Relaxed structures from a DFT study of these cases:
- the reaction Si(SCH3)* + CH3SH(g) → Si(SCH3)2* + H* (on O) at a top Si atom (originally bonded to 4 O) on amorphous SiO2 with 1.4 free OH per nm²
- a top Si atom (originally bonded to 4 O) carrying 1 SCH3 (the surface has 1 H on its O atoms) on amorphous SiO2 with 1.4 free OH per nm²
- a top Si atom (originally bonded to 4 O) carrying 2 SCH3 (the surface has 2 H on its O atoms) on amorphous SiO2 with 1.4 free OH per nm²

They can include metastable forms and reference structures, such as a clean host or a free molecule. Learned potentials proposed many of the starting structures, and made any amorphous part.

A slab (C2H16O58S2Si29), relaxed in r2SCAN+rVV10 with the first 34 atoms held:
107
Lattice="12.0481 0 0 -0.1842 12.0409 0 0 0 30" pbc="T T F"
H 6.495 8.504 6
H 1.397 2.37 6.221
H 5.891 4.253 6.189
H 11.44 11.547 6.235
O 0.269 11.591 6.618
O 0.771 2.226 6.933
O 8.161 3.645 7.092
H 10.633 4.226 7.212
Si 6.606 3.958 7.436
Si 6.571 8.685 7.449
Si 0.771 0.764 7.654
O 7.192 10.182 7.744
H 2.94 4.14 7.884
Si 9.444 3.98 8.027
O 5.941 2.668 8.148
O 7.549 7.546 8.092
O 5.076 8.57 8.086
O 2.237 0.405 8.21
O 6.488 5.182 8.481
O 9.145 0.083 8.704
O 11.695 0.874 8.784
O 9.067 5.368 8.81
O 3.884 10.753 8.875
O 9.703 2.679 8.951
Si 7.654 6.183 8.968
Si 7.948 10.878 9.001
Si 3.326 0.06 9.346
Si 10.2 1.178 9.301
Si 4.285 9.267 9.312
O 8.806 9.659 9.647
O 2.968 8.441 9.835
O 6.863 11.426 10.101
O 5.329 9.28 10.562
O 2.308 11.819 10.685
Si 3.042 4.287 9.377
O 4.467 1.138 9.63
Si 5.363 2.456 9.622
O 3.099 5.879 9.564
O 4.419 3.693 10.027
O 1.82 3.65 10.241
O 6.688 2.318 10.536
O 7.325 6.409 10.538
Si 2.893 7.048 10.632
O 10.334 1.044 10.883
Si 9.12 9.436 11.256
O 1.478 6.92 11.357
O 9.063 3.185 11.608
O 11.725 3.163 11.651
O 4.156 7.088 11.674
O 9.005 7.884 11.741
O 10.555 10.021 11.673
Si 7.043 11.513 11.704
Si 7.656 2.44 11.789
Si 1.277 3.347 11.752
Si 10.419 2.295 11.927
Si 5.039 8.444 11.941
Si 7.662 6.982 12.017
O 7.969 10.257 12.072
Si 1.96 0.285 12.152
O 8.113 0.838 12.204
O 1.943 1.931 12.241
H 10.78 6.818 12.426
O 6.449 7.947 12.523
O 0.276 11.79 12.471
O 11.331 6.039 12.573
O 5.726 11.758 12.595
O 1.509 4.671 12.705
Si 0.886 6.208 12.697
O 4.196 9.384 12.904
O 6.815 2.989 13.008
Si 11.218 10.715 13.004
O 7.759 5.822 13.147
O 2.795 11.684 13.237
H 4.881 5.949 13.262
O 10.3 1.65 13.37
O -0.056 9.537 13.793
Si 9.082 0.594 13.922
O 1.286 7.212 13.914
O 9.98 11.352 13.886
O 5.223 5.494 14.037
Si 3.52 10.414 13.95
Si 5.948 11.954 14.259
H 8.355 9.473 14.425
O 7.549 11.605 14.402
Si 6.776 5.524 14.464
Si 7.044 2.605 14.585
O 8.707 8.587 14.599
Si 1.039 8.672 14.646
O 2.422 9.538 14.739
O 5.912 1.438 14.821
O 8.462 1.865 14.836
H 10.255 5.884 14.762
O 4.762 11.011 14.846
O 7.017 4.081 15.237
O 7.122 6.66 15.554
C 10.226 5.558 15.799
H 9.495 4.762 15.929
Si 8.176 7.833 15.951
H 11.212 5.191 16.08
O 0.561 8.465 16.16
H 11.733 8.085 16.357
H 8.967 10.698 16.543
S 9.848 6.94 16.939
S 7.2 9.17 17.251
C 8.575 10.355 17.499
H 8.152 11.201 18.037
H 9.367 9.91 18.097

A slab (C2H16O58S2Si29), relaxed in r2SCAN+rVV10 with the first 34 atoms held:
107
Lattice="12.0481 0 0 -0.1842 12.0409 0 0 0 30" pbc="T T F"
H 6.495 8.504 6
H 1.397 2.37 6.221
H 5.891 4.253 6.189
H 11.44 11.547 6.235
O 0.269 11.591 6.618
O 0.771 2.226 6.933
O 8.161 3.645 7.092
H 10.633 4.226 7.212
Si 6.606 3.958 7.436
Si 6.571 8.685 7.449
Si 0.771 0.764 7.654
O 7.192 10.182 7.744
H 2.94 4.14 7.884
Si 9.444 3.98 8.027
O 5.941 2.668 8.148
O 7.549 7.546 8.092
O 5.076 8.57 8.086
O 2.237 0.405 8.21
O 6.488 5.182 8.481
O 9.145 0.083 8.704
O 11.695 0.874 8.784
O 9.067 5.368 8.81
O 3.884 10.753 8.875
O 9.703 2.679 8.951
Si 7.654 6.183 8.968
Si 7.948 10.878 9.001
Si 3.326 0.06 9.346
Si 10.2 1.178 9.301
Si 4.285 9.267 9.312
O 8.806 9.659 9.647
O 2.968 8.441 9.835
O 6.863 11.426 10.101
O 5.329 9.28 10.562
O 2.308 11.819 10.685
Si 3.038 4.282 9.376
O 4.47 1.137 9.633
Si 5.365 2.457 9.623
O 3.087 5.873 9.568
O 4.413 3.688 10.029
O 1.808 3.631 10.227
O 6.697 2.333 10.533
O 7.321 6.391 10.54
Si 2.884 7.047 10.632
O 10.366 1.061 10.883
Si 9.115 9.433 11.259
O 1.469 6.905 11.358
O 9.079 3.193 11.616
O 11.719 3.228 11.699
O 4.143 7.091 11.676
O 8.975 7.894 11.724
O 10.546 10.032 11.674
Si 7.046 11.52 11.703
Si 7.665 2.446 11.789
Si 1.299 3.344 11.753
Si 10.433 2.295 11.938
Si 5.034 8.442 11.941
Si 7.661 6.984 12.016
O 7.967 10.266 12.074
Si 1.953 0.271 12.152
O 8.126 0.846 12.195
O 1.926 1.918 12.236
H 10.976 5.335 12.191
O 6.435 7.933 12.526
O 0.269 11.784 12.469
O 5.728 11.779 12.592
O 1.591 4.662 12.69
O 11.36 6.063 12.689
Si 0.923 6.191 12.716
O 4.198 9.392 12.901
O 6.826 2.994 13.008
Si 11.212 10.707 13.007
O 7.762 5.821 13.147
O 2.789 11.68 13.24
H 4.882 5.945 13.261
O 10.311 1.652 13.378
O -0.053 9.545 13.805
Si 9.086 0.594 13.928
O 1.295 7.211 13.918
O 9.982 11.356 13.893
O 5.226 5.478 14.028
Si 3.519 10.412 13.952
Si 5.946 11.965 14.256
O 7.547 11.612 14.399
Si 6.778 5.53 14.462
H 8.293 9.548 14.458
Si 7.051 2.613 14.587
Si 1.037 8.671 14.649
O 8.622 8.65 14.615
O 2.426 9.531 14.742
O 5.916 1.448 14.822
O 8.468 1.868 14.836
H 10.288 6.108 14.78
O 4.761 11.021 14.842
O 7.028 4.089 15.237
O 7.104 6.671 15.551
C 10.238 5.728 15.798
H 9.526 4.908 15.872
Si 8.107 7.885 15.964
H 11.225 5.374 16.093
O 0.562 8.456 16.162
H 11.706 8.155 16.368
H 8.875 10.712 16.66
S 9.789 7.051 16.982
S 7.065 9.182 17.256
C 8.421 10.368 17.587
H 7.966 11.213 18.097
H 9.174 9.922 18.233

A slab (C2H16O58S2Si29), relaxed in r2SCAN+rVV10 with the first 34 atoms held:
107
Lattice="12.0481 0 0 -0.1842 12.0409 0 0 0 30" pbc="T T F"
H 6.495 8.504 6
H 1.397 2.37 6.221
H 5.891 4.253 6.189
H 11.44 11.547 6.235
O 0.269 11.591 6.618
O 0.771 2.226 6.933
O 8.161 3.645 7.092
H 10.633 4.226 7.212
Si 6.606 3.958 7.436
Si 6.571 8.685 7.449
Si 0.771 0.764 7.654
O 7.192 10.182 7.744
H 2.94 4.14 7.884
Si 9.444 3.98 8.027
O 5.941 2.668 8.148
O 7.549 7.546 8.092
O 5.076 8.57 8.086
O 2.237 0.405 8.21
O 6.488 5.182 8.481
O 9.145 0.083 8.704
O 11.695 0.874 8.784
O 9.067 5.368 8.81
O 3.884 10.753 8.875
O 9.703 2.679 8.951
Si 7.654 6.183 8.968
Si 7.948 10.878 9.001
Si 3.326 0.06 9.346
Si 10.2 1.178 9.301
Si 4.285 9.267 9.312
O 8.806 9.659 9.647
O 2.968 8.441 9.835
O 6.863 11.426 10.101
O 5.329 9.28 10.562
O 2.308 11.819 10.685
Si 3.035 4.288 9.378
O 4.464 1.141 9.633
Si 5.361 2.461 9.622
O 3.076 5.878 9.581
O 4.414 3.697 10.025
O 1.814 3.635 10.231
O 6.681 2.338 10.544
O 7.314 6.401 10.535
Si 2.882 7.054 10.645
O 10.347 1.048 10.883
Si 9.117 9.438 11.257
O 1.464 6.929 11.376
O 9.066 3.188 11.613
O 11.724 3.175 11.663
Si 1.278 3.346 11.747
O 4.145 7.097 11.685
O 8.984 7.893 11.733
O 10.562 10.01 11.684
Si 7.049 11.521 11.704
Si 7.656 2.447 11.794
Si 10.42 2.297 11.929
Si 5.041 8.445 11.944
Si 7.66 6.979 12.007
O 7.98 10.273 12.07
Si 1.978 0.287 12.154
O 8.116 0.85 12.191
O 1.936 1.929 12.242
O 6.45 7.942 12.525
O 0.312 11.752 12.493
O 5.731 11.769 12.597
O 1.536 4.672 12.691
O 11.341 6.008 12.675
Si 0.892 6.203 12.717
O 4.202 9.388 12.911
O 6.824 2.999 13.022
H 10.753 6.718 12.962
Si 11.223 10.713 13.006
O 7.761 5.808 13.128
O 2.834 11.714 13.233
O 10.313 1.634 13.365
H 4.98 6.059 13.485
Si 9.09 0.585 13.933
O 1.308 7.216 13.932
O -0.109 9.514 13.857
Si 3.543 10.437 13.946
O 10.002 11.347 13.9
O 5.338 5.752 14.322
Si 5.968 11.967 14.259
O 7.562 11.632 14.394
Si 6.924 5.557 14.544
Si 7.074 2.606 14.596
O 9.539 7.905 14.574
H 10.206 8.602 14.599
Si 1.064 8.672 14.659
O 2.408 9.587 14.723
O 5.931 1.45 14.833
O 8.494 1.872 14.842
O 4.782 11.021 14.853
H 10.007 4.938 15.157
O 7.079 4.077 15.255
H 11.706 5.349 15.467
O 7.547 6.59 15.614
C 10.76 5.079 15.93
Si 8.841 7.481 16.003
O 0.603 8.458 16.181
H 9.979 10.4 16.219
H 10.873 4.148 16.481
H -0.047 7.785 16.452
S 10.258 6.363 17.141
S 8.161 9.085 17.175
C 9.682 10.099 17.222
H 10.495 9.573 17.717
H 9.428 10.988 17.796

A slab (C2H16O58S2Si29), relaxed in r2SCAN+rVV10 with the first 34 atoms held:
107
Lattice="12.0481 0 0 -0.1842 12.0409 0 0 0 30" pbc="T T F"
H 6.495 8.504 6
H 1.397 2.37 6.221
H 5.891 4.253 6.189
H 11.44 11.547 6.235
O 0.269 11.591 6.618
O 0.771 2.226 6.933
O 8.161 3.645 7.092
H 10.633 4.226 7.212
Si 6.606 3.958 7.436
Si 6.571 8.685 7.449
Si 0.771 0.764 7.654
O 7.192 10.182 7.744
H 2.94 4.14 7.884
Si 9.444 3.98 8.027
O 5.941 2.668 8.148
O 7.549 7.546 8.092
O 5.076 8.57 8.086
O 2.237 0.405 8.21
O 6.488 5.182 8.481
O 9.145 0.083 8.704
O 11.695 0.874 8.784
O 9.067 5.368 8.81
O 3.884 10.753 8.875
O 9.703 2.679 8.951
Si 7.654 6.183 8.968
Si 7.948 10.878 9.001
Si 3.326 0.06 9.346
Si 10.2 1.178 9.301
Si 4.285 9.267 9.312
O 8.806 9.659 9.647
O 2.968 8.441 9.835
O 6.863 11.426 10.101
O 5.329 9.28 10.562
O 2.308 11.819 10.685
Si 2.959 4.305 9.378
Si 5.334 2.511 9.619
O 4.465 1.157 9.655
O 2.924 5.887 9.651
O 4.341 3.721 10.001
O 1.734 3.614 10.214
O 6.668 2.588 10.512
O 7.315 6.453 10.518
Si 2.808 7.086 10.705
O 10.455 1.104 10.883
Si 9.186 9.484 11.267
O 1.411 6.927 11.545
Si 7.687 2.513 11.736
O 9.139 3.234 11.674
O 4.087 7.146 11.714
O 10.66 9.987 11.717
Si 7.151 11.601 11.679
Si 1.337 3.346 11.771
O 8.99 7.951 11.779
O 8.115 0.955 11.927
O 11.774 3.216 11.895
Si 5.039 8.455 11.946
Si 10.449 2.288 11.991
Si 7.653 7.039 11.978
O 8.105 10.376 12.082
Si 2.072 0.289 12.173
O 2.008 1.93 12.23
O 6.452 7.977 12.528
O 0.444 11.715 12.589
O 1.798 4.647 12.699
O 5.899 11.771 12.684
O 4.282 9.462 12.914
O 6.871 3.019 13.002
O 7.768 5.841 13.043
Si 1.188 6.17 12.985
Si 11.371 10.617 13.061
O 3.025 11.833 13.221
O 10.395 1.559 13.412
O 11.744 5.821 13.589
O 0.144 9.409 13.811
Si 3.738 10.56 13.947
O 10.236 11.254 14.043
O 1.758 7.263 14.063
H 0.544 2.15 14.328
Si 6.173 12.013 14.307
Si 9.409 0.592 14.373
O 7.781 11.717 14.513
Si 7.144 2.66 14.561
O 9.482 4.809 14.571
Si 7.951 5.376 14.589
H 1.823 3.341 14.729
Si 1.359 8.75 14.696
O 2.606 9.777 14.772
O 6.05 1.481 14.871
O 8.577 2.018 14.876
Si 10.98 5.264 14.911
O 4.981 11.063 14.897
C 1.037 2.705 15.121
O 7.039 4.157 15.191
H 8.169 7.385 15.539
O 7.638 6.587 15.611
H 1.477 2.014 15.84
H 11.077 0.187 15.987
O 10.283 0.741 15.984
H 10.526 1.69 16.136
S 11.867 3.665 16.075
S 10.697 6.83 16.349
O 1.004 8.63 16.26
H 0.375 7.946 16.54
H 9.172 5.239 17.376
C 9.989 5.866 17.726
H 10.763 5.272 18.205
H 9.594 6.596 18.428
